We ran DFT (r2SCAN) on tetragonal FePd2Be3 (space group P4/mmm, tetragonal) and found that its V/N is 10.7 Å³/atom.
When monoclinic ZrMo2O6 (space group P21/c, monoclinic) is calculated with r2SCAN+rVV10, the total magnetic moment per atom is 0.00 μB per atom.
When tetragonal Ca2CoSn5 (space group I-42d, tetragonal) is calculated with DFT (r2SCAN), the bulk modulus K is 49 GPa.
We ran r2SCAN+U on monoclinic SrLaFeMoO6 (space group P21, monoclinic) and found that its site magnetic moment (max.) is 3.93 Bohr magnetons, its saturation magnetisation μ_0M_s is 0.00 T and its energy by which FM order is favored over the best competing order is -132 meV per magnetic atom.
We ran DFT (r2SCAN) on rhombohedral ZrTi2C (space group R-3m, rhombohedral) and found that its V/N is 15.6 Å³/atom.
When tetragonal Ta6GeBi (space group P4/nmm, tetragonal) is calculated with DFT (r2SCAN), the heat of formation is -0.08 eV per atom.
When Ca2MnGeO6 (space group P21/c) is calculated with hybrid DFT (HSE06), the theoretical E_gap is 2.67 eV.
When monoclinic bismuth zinc titanate (space group P2, monoclinic) is calculated with r2SCAN+D4, the total magnetic moment per atom is 0.00 μB per atom.